With WC, we obtain for SrCa2Zn3 (space group P4/mmm) a density of electronic states g(E) within roughly 0.2 eV on either side of the Fermi level of 0.690 states/eV per atom.
With PBEsol, we obtain for tetragonal ordered SrScIn0.75Ga0.25 (space group I4mm) (uniaxial strain ε = -2% along [110]) a lattice parameter along the a axis of 6.845 Å, a c-axis length of 15.38 Å, a volumetric mass density of 4.353 g/cm3, an average nearest-neighbor distance of 3.025 Å, a min. In–1NN distance of 2.933 Å and a maximum distance from In to its first-shell neighbors of 3.587 Å.
Calculations on CoAl2 (space group Cmcm) with PET-OMat-S (machine-learned potential) yield a bulk modulus of 135 GPa.
Calculations on cubic Zr2MoPt (space group Fm-3m) with SevenNet-l3i5 (machine-learned potential) yield a bulk modulus of 186 GPa.